First-principles data

Crystal & Symmetry & Theory & Result \\
\hline
Ir₂YGeSi & P4/nmm & r2SCAN meta-GGA & average QTAIM atomic volume of Y 14.5 Å³; average QTAIM atomic volume of Ir 23.2 Å³; average QTAIM atomic volume of Ge 14.4 Å³; average QTAIM atomic volume of Si 10.1 Å³ \\
Ni₂MgO₄ & P1̄ & r2SCAN+U & average QTAIM atomic volume of Mg 4.6 Å³; average QTAIM atomic volume of Ni 8.6 Å³; average QTAIM atomic volume of O 11.8 Å³ \\
Ca6PdIn5 & Immm & r2SCAN meta-GGA & average QTAIM atomic volume of Ca 15.2 Å³; average QTAIM atomic volume of Pd 36.2 Å³; average QTAIM atomic volume of In 39.5 Å³ \\
CdNi₄Er & F4̄3m & r2SCAN meta-GGA & average QTAIM atomic volume of Er 13.9 Å³; average QTAIM atomic volume of Ni 13.1 Å³; average QTAIM atomic volume of Cd 16.7 Å³ \\